compound & symmetry & method & remark & result & observed \\
\hline
KLaSiC$_4$N$_8$ & P2$_1$2$_1$2 & r2SCAN & - & high-frequency dielectric constant 3.05; ionic dielectric constant 4.00; n 1.75; double refraction 0.340; optical reflectivity at photon energies below E$_g$ 0.074; electronic polarisability 24.1 Å³ per formula unit & - \\
Pb2(HF2)(PF6)F2 & P-1 & HSE06 & - & high-frequency dielectric constant 2.50; n 1.58; double refraction 0.050; optical reflectivity at photon energies below E$_g$ 0.050; electronic polarisability 14.2 Å³ per formula unit & - \\
AgIn5Te4Se4 & P-42m & r2SCAN and r2SCAN+rVV10 & - & high-frequency dielectric constant 8.63; ionic dielectric constant 3.58; n 2.94; double refraction 0.024; optical reflectivity at photon energies below E$_g$ 0.242; electronic polarisability 75.9 Å³ per formula unit & - \\
Mo$_2$WS$_6$ & P3m1 & HSE06 & - & high-frequency dielectric constant 10.5; n 3.24; double refraction 1.482; optical reflectivity at photon energies below E$_g$ 0.279; electronic polarisability 30.4 Å³ per formula unit & - \\
HgAl2Se4 & Fd-3m & r2SCAN & - & high-frequency dielectric constant 8.70; ionic dielectric constant 7.24; n 2.95; double refraction 0.000; optical reflectivity at photon energies below E$_g$ 0.244; electronic polarisability 27.7 Å³ per formula unit & - \\
CaGeN$_2$ & I$\bar{4}$2d & r2SCAN & - & high-frequency dielectric constant 5.19; ionic dielectric constant 9.55; n 2.28; double refraction 0.071; optical reflectivity at photon energies below E$_g$ 0.152; electronic polarisability 7.31 Å³ per formula unit & - \\
Tl$_2$Co(H$_2$P$_2$O$_7$)$_2$·2H$_2$O & P$\bar{1}$ & r2SCAN+U and HSE06 & - & high-frequency dielectric constant 2.59; ionic dielectric constant 5.29; n 1.61; double refraction 0.036; optical reflectivity at photon energies below E$_g$ 0.054; electronic polarisability 30.7 Å³ per formula unit & - \\
Sr(NO3)2 & Fdd2 & r2SCAN & - & high-frequency dielectric constant 2.46; ionic dielectric constant 6.75; n 1.57; double refraction 0.138; optical reflectivity at photon energies below E$_g$ 0.049; electronic polarisability 9.43 Å³ per formula unit & Sr(NO3)2 (Pa-3): electronic permittivity 2.46; Sr(NO3)2 (cubic, Pa-3): refractive index 1.5665 (at 589 nm) \\
Mg$_4$Sb$_2$O$_9$ & P$\bar{3}$c1 & r2SCAN & - & high-frequency dielectric constant 3.38; ionic dielectric constant 5.86; n 1.84; double refraction 0.006; optical reflectivity at photon energies below E$_g$ 0.087; electronic polarisability 17.1 Å³ per formula unit & - \\
scheelite-type yttrium orthovanadate & I4$_1$/a & r2SCAN & - & high-frequency dielectric constant 4.60; ionic dielectric constant 11.0; n 2.14; double refraction 0.093; optical reflectivity at photon energies below E$_g$ 0.132; electronic polarisability 9.22 Å³ per formula unit & YVO4 (I41/amd): refractive index 1.97 (at 800 nm); YVO4 (tetragonal, I41/amd): size of the birefringence 0.23 (single crystal, at 589 nm) \\
BaNaSbS$_3$ & P2$_1$/c & HSE06 & - & high-frequency dielectric constant 5.01; n 2.24; double refraction 0.144; optical reflectivity at photon energies below E$_g$ 0.146; electronic polarisability 22.1 Å³ per formula unit & - \\
K2GeF6 & P63mc & r2SCAN & - & high-frequency dielectric constant 1.99; ionic dielectric constant 3.91; n 1.41; double refraction 0.008; optical reflectivity at photon energies below E$_g$ 0.029; electronic polarisability 7.69 Å³ per formula unit & K2GeF6 (P-3m1): refractive index 1.383 (at 589 nm, middle principal value) \\
Na$_2$KP$_3$O$_9$ & P$\bar{1}$ & HSE06 & - & high-frequency dielectric constant 2.25; n 1.50; double refraction 0.025; optical reflectivity at photon energies below E$_g$ 0.040; electronic polarisability 14.0 Å³ per formula unit & - \\
AuYS$_2$ & P6$_3$/mmc & r2SCAN and r2SCAN+rVV10 & has imaginary modes & high-frequency dielectric constant 5.69; ionic dielectric constant 3.95; n 2.38; double refraction 0.433; optical reflectivity at photon energies below E$_g$ 0.167; electronic polarisability 15.3 Å³ per formula unit & - \\
Ca$_9$O$_2$F$_{14}$ & P$\bar{3}$ & r2SCAN & - & high-frequency dielectric constant 2.28; ionic dielectric constant 5.18; n 1.51; double refraction 0.009; optical reflectivity at photon energies below E$_g$ 0.041; electronic polarisability 25.9 Å³ per formula unit & - \\
Sn$_2$BaO$_3$ & C2/c & HSE06 & - & high-frequency dielectric constant 5.13; n 2.27; double refraction 0.127; optical reflectivity at photon energies below E$_g$ 0.150; electronic polarisability 17.4 Å³ per formula unit & - \\
GaAgTeSe & I2$_1$2$_1$2$_1$ & HSE06 & - & high-frequency dielectric constant 7.86; n 2.80; double refraction 0.021; optical reflectivity at photon energies below E$_g$ 0.225; electronic polarisability 18.1 Å³ per formula unit & - \\
Zn2GaSbO6 & R3 & r2SCAN & - & high-frequency dielectric constant 4.26; ionic dielectric constant 11.9; n 2.06; double refraction 0.032; optical reflectivity at photon energies below E$_g$ 0.120; electronic polarisability 13.0 Å³ per formula unit & - \\
CrBiSr$_2$O$_6$ & C2/m & r2SCAN+U and HSE06 & - & high-frequency dielectric constant 4.74; ionic dielectric constant 13.2; n 2.18; double refraction 0.031; optical reflectivity at photon energies below E$_g$ 0.137; electronic polarisability 17.3 Å³ per formula unit & - \\
Na$_2$Ni(SeO$_4$)$_2$·2H$_2$O & P$\bar{1}$ & r2SCAN+U and HSE06 & - & high-frequency dielectric constant 2.67; ionic dielectric constant 4.16; n 1.63; double refraction 0.056; optical reflectivity at photon energies below E$_g$ 0.058; electronic polarisability 17.2 Å³ per formula unit & - \\
ZnSr$_2$AsN & P2$_1$/m & HSE06 & - & high-frequency dielectric constant 7.13; n 2.67; double refraction 0.424; optical reflectivity at photon energies below E$_g$ 0.207; electronic polarisability 18.1 Å³ per formula unit & - \\
Cu2SiO3 & Imm2 & HSE06 & - & high-frequency dielectric constant 3.96; n 1.99; double refraction 0.126; optical reflectivity at photon energies below E$_g$ 0.110; electronic polarisability 7.87 Å³ per formula unit & - \\
OsNa$_3$O$_5$ & P3$_1$21 & HSE06 & - & high-frequency dielectric constant 3.16; n 1.78; double refraction 0.011; optical reflectivity at photon energies below E$_g$ 0.079; electronic polarisability 11.7 Å³ per formula unit & - \\
MoMnSe$_4$ & P$\bar{6}$m2 & HSE06 & - & high-frequency dielectric constant 12.6; n 3.54; double refraction 1.195; optical reflectivity at photon energies below E$_g$ 0.314; electronic polarisability 23.6 Å³ per formula unit & - \\
MgHgSi2P4 & I-4 & HSE06 & - & high-frequency dielectric constant 9.12; n 3.02; double refraction 0.067; optical reflectivity at photon energies below E$_g$ 0.252; electronic polarisability 29.3 Å³ per formula unit & - \\
CaAgScSe3 & P21/m & HSE06 & - & high-frequency dielectric constant 7.32; n 2.71; double refraction 0.145; optical reflectivity at photon energies below E$_g$ 0.212; electronic polarisability 22.4 Å³ per formula unit & - \\
Al$_2$Cu$_2$Se$_3$S & C2 & HSE06 & - & high-frequency dielectric constant 6.14; n 2.48; double refraction 0.026; optical reflectivity at photon energies below E$_g$ 0.181; electronic polarisability 25.0 Å³ per formula unit & - \\
In$_2$SiO$_5$ & Pnnm & r2SCAN & - & high-frequency dielectric constant 3.15; ionic dielectric constant 4.19; n 1.77; double refraction 0.039; optical reflectivity at photon energies below E$_g$ 0.078; electronic polarisability 11.4 Å³ per formula unit & - \\
praseodymium oxyselenide & P$\bar{3}$m1 & r2SCAN & - & high-frequency dielectric constant 5.20; ionic dielectric constant 8.55; n 2.28; double refraction 0.015; optical reflectivity at photon energies below E$_g$ 0.152; electronic polarisability 14.0 Å³ per formula unit & - \\
ZnCa$_2$F$_6$ & P2$_1$/c & HSE06 & - & high-frequency dielectric constant 2.08; n 1.44; double refraction 0.021; optical reflectivity at photon energies below E$_g$ 0.033; electronic polarisability 7.84 Å³ per formula unit & - \\
barium cyanate & R$\bar{3}$c & HSE06 & - & high-frequency dielectric constant 2.95; n 1.72; double refraction 0.289; optical reflectivity at photon energies below E$_g$ 0.070; electronic polarisability 9.28 Å³ per formula unit & - \\
Th3P4-type Th$_3$Sb$_4$ & - & r2SCAN and r2SCAN+rVV10 & - & high-frequency dielectric constant 26.5; ionic dielectric constant 9.59; n 5.14; double refraction 0.000; optical reflectivity at photon energies below E$_g$ 0.455; electronic polarisability 44.7 Å³ per formula unit & - \\